Calculated properties

the reaction NbF5(g) + 13/4 Si3H8(g) → NbSi2(s) + 5/4 SiF4(g) + 13/2 SiH4(g)
functional: ωB97M-V with measured sublimation enthalpies and rev-vdW-DF2's formation energy of the solid
remark: this method missed its lab check
reaction enthalpy at 298 K: -5.89 eV